Co(CO)3(NO) on am-HfO2 with a surface OH concentration of 6.7×10¹⁴ cm⁻², coverage 0.84 per nm², intact by r2SCAN+rVV10 (remark: one small patch, and a learned potential made the glass) → minimum O-Hf distance between adsorbate O and surface Hf 2.73 Å, shortest O-H···O hydrogen bond length, from surface H to acceptor O 2.22 Å, largest change in Co-C bond length on adsorption -0.014 Å, largest change in Co-N bond length on adsorption 0.012 Å